crystal; space group; system; theory; result
cubic CoSi2; No. 225; randomly placed Si atoms on Co sites, Co-site fraction 17%, overall site fraction 5.8/100; PBEsol; "typical dNN(Co–Co) 3.77 Å; typical dNN(Co→Si) 2.26 Å; typical dNN(Si–Si) 2.50 Å"
cubic CoSi; No. 198; randomly placed Co vacancies, Co-site fraction 24%, overall site fraction 12.0/100; PBEsol; "typical dNN(Co–Co) 2.65 Å; typical dNN(Co→Si) 2.26 Å; typical dNN(Si–Si) 2.57 Å"
CoAl; Pm-3m; randomly placed Co vacancies, 11.8 per 100 lattice sites, or 24% of the Co sites; PBEsol; "typical dNN(Co–Co) 2.75 Å; typical dNN(Co→Al) 2.40 Å; typical dNN(Al–Al) 2.74 Å"